| formula | symmetry | case | theory | remark | result | experiment |
|---|---|---|---|---|---|---|
| LaNiAl3 | I-4m2 | on the lattice of LaNiGa3 | r2SCAN | - | D(E) averaged from about 0.2 eV below to about 0.2 eV above E_F 0.504 states/eV per atom | - |
| L12 Pd3Fe | - | (110)-plane biaxial strain: +4.5% | WC | - | D(E) averaged from about 0.2 eV below to about 0.2 eV above E_F 0.913 states/eV per atom; mean Fermi velocity ⟨v_F⟩ 2.922 10⁵ m/s; DOS spin polarization near E_F -48.59 %; maximum atom-resolved spin moment 3.360 μB | unstrained Pd3Fe (Cu3Au type, Pm-3m): ordered moment 3.1 μB (for Fe, atomically ordered, neutron diffraction) |
| Ir4YSc | #216 | - | PBEsol | - | D(E) averaged from about 0.2 eV below to about 0.2 eV above E_F 0.705 states/eV per atom; Voigt–Reuss–Hill shear modulus 98.17 GPa; aggregate Young's modulus Y (VRH) 257.5 GPa; elastic stiffness c11 324.5 GPa; elastic stiffness c12 179.3 GPa; elastic stiffness c44 120.1 GPa | - |
| damiaoite (In2Pt) | - | shear strain of +1.5% between the [110] and [001] directions | N12 | - | D(E) averaged from about 0.2 eV below to about 0.2 eV above E_F 0.381 states/eV per atom; mean Fermi velocity ⟨v_F⟩ 11.32 10⁵ m/s; energy relative to the unstrained structure 0.574 meV atom⁻¹; τ 0.492 GPa | - |
| YScAg4 | Cmmm | - | r2SCAN | - | D(E) averaged from about 0.2 eV below to about 0.2 eV above E_F 0.385 states/eV per atom; direction-averaged Drude plasma frequency 4.079 eV; direction-averaged ρλ 18.52 10⁻¹⁶ Ω m² | - |
| Al3AgY3Si2 | #189 | - | PBEsol | doubtful | D(E) averaged from about 0.2 eV below to about 0.2 eV above E_F 0.494 states/eV per atom | - |
| BiTi2 | #139 | (100)-plane biaxial strain: +3% | HSE06 | - | D(E) averaged from about 0.2 eV below to about 0.2 eV above E_F 0.582 states/eV per atom; energy relative to the unstrained structure 11.60 meV atom⁻¹; mean biaxial stress (tension positive) 3.847 GPa | - |
| AgRhMg4 | #123 | - | AM05 | - | D(E) averaged from about 0.2 eV below to about 0.2 eV above E_F 0.293 states/eV per atom | - |
| Zn2ZrY | #123 | - | MS1 | - | D(E) averaged from about 0.2 eV below to about 0.2 eV above E_F 0.749 states/eV per atom; mean Fermi velocity ⟨v_F⟩ 2.682 10⁵ m/s | - |
| WRuAl2 | Ama2 | - | mTASK | doubtful | D(E) averaged from about 0.2 eV below to about 0.2 eV above E_F 0.456 states/eV per atom | - |
| Ga2NP | #156 | - | r2SCAN | doubtful: the average over energy may be far from the value at the Fermi level itself, and can even change the other way | D(E) averaged from about 0.2 eV below to about 0.2 eV above E_F 0.065 states/eV per atom | - |
| Ga6Ca | #123 | at the lattice parameters of SrGa6 | r2SCAN | - | D(E) averaged from about 0.2 eV below to about 0.2 eV above E_F 0.302 states/eV per atom | - |